Computed values

Compound	Space group	Method	Result
Hf2NiGa3	R-3m, No. 166	r²SCAN	B0 145 GPa
In5Bi2Te	Cm, No. 8	r²SCAN	room-temperature resistivity 53.8 micro-ohm cm